## Rb4ThO4 (C2/m, monoclinic)
DFT (r2SCAN) results
crystallographic density Dx: 5.12 g/cm³
signed distance to the hull of all other phases (positive above): 15 meV/atom
cohesive energy Ec: 4.42 eV per atom

## cubic K2PtI6
r2SCAN+rVV10 results
crystallographic density Dx: 5.01 g/cm³
signed distance to the hull of all other phases (positive above): 19 meV/atom
cohesive energy Ec: 2.69 eV per atom
measured: density 4.96 g/cm³ (cubic)

## RbTa(BO3)2 (R-3, rhombohedral)
DFT (r2SCAN) results
crystallographic density Dx: 4.84 g/cm³
signed distance to the hull of all other phases (positive above): 11 meV/atom
cohesive energy Ec: 6.58 eV per atom

## orthorhombic RhSi
DFT (r2SCAN) results
crystallographic density Dx: 7.96 g/cm³
signed distance to the hull of all other phases (positive above): -49 meV/atom
cohesive energy Ec: 5.90 eV per atom
N(EF): 0.27 per eV per atom
measured: density 8.071 g/cm³ (MnP type, X-ray density)

## LiCoSe2 (P-3m1, trigonal)
DFT (r2SCAN) results
crystallographic density Dx: 5.60 g/cm³
signed distance to the hull of all other phases (positive above): 17 meV/atom
cohesive energy Ec: 3.57 eV per atom

## Pt3Ga (P4/mbm, tetragonal)
DFT (r2SCAN) results
crystallographic density Dx: 18.07 g/cm³
signed distance to the hull of all other phases (positive above): -36 meV/atom
N(EF): 0.57 per eV per atom

## NaNiSe (P4/nmm, tetragonal)
DFT (r2SCAN) results
crystallographic density Dx: 5.01 g/cm³
signed distance to the hull of all other phases (positive above): 145 meV/atom
cohesive energy Ec: 3.36 eV per atom
N(EF): 0.22 per eV per atom

## ScAl (Cmcm, orthorhombic)
DFT (r2SCAN) results
crystallographic density Dx: 2.97 g/cm³
signed distance to the hull of all other phases (positive above): 39 meV/atom
cohesive energy Ec: 4.25 eV per atom
N(EF): 0.64 per eV per atom

## BaAl2Se4 (Cccm, orthorhombic)
DFT (r2SCAN) results
crystallographic density Dx: 4.11 g/cm³
signed distance to the hull of all other phases (positive above): -64 meV/atom
cohesive energy Ec: 4.29 eV per atom
measured: BaAl2Se4 (P4/nnc): density 4.18 g/cm³ (directly measured density)

## BaPd2H3 (Cmmm, orthorhombic)
DFT (r2SCAN) results
crystallographic density Dx: 6.37 g/cm³
cohesive energy Ec: 3.32 eV per atom
N(EF): 0.109 per eV per atom

## Na2(NO2)(NO3) (P1, triclinic)
DFT (PBEsol) results
crystallographic density Dx: 2.11 g/cm³

## NaBe2As2 (I4/mmm, tetragonal)
DFT (PBEsol) results
crystallographic density Dx: 3.73 g/cm³
N(EF): 0.16 per eV per atom

## Mn2O3 (C2/c, monoclinic)
r2SCAN+U results
crystallographic density Dx: 5.05 g/cm³
measured: Mn2O3 (bixbyite, Ia-3): density 5.1 g/cm³

## rhombohedral GeSe
rev-vdW-DF2 results
crystallographic density Dx: 5.44 g/cm³
signed distance to the hull of all other phases (positive above): -98 meV/atom
measured: GeSe (orthorhombic, Pnma): density 5.6 g/cm³ (298 K)

## Mg4AgAu2Bi (P4/mmm, tetragonal)
DFT (r2SCAN) results
crystallographic density Dx: 8.42 g/cm³
signed distance to the hull of all other phases (positive above): 59 meV/atom
cohesive energy Ec: 2.74 eV per atom
N(EF): 0.28 per eV per atom

## AlP2 (Pa-3, cubic)
DFT (r2SCAN) results
crystallographic density Dx: 2.80 g/cm³
signed distance to the hull of all other phases (positive above): 235 meV/atom
cohesive energy Ec: 3.72 eV per atom
N(EF): 0.46 per eV per atom